DFT results

Task: estimate the TASK result for SrAg2Te2 (11-20) (P-3m1) (film thickness 13.9 Å).
Answer: ionization potential 4.38 eV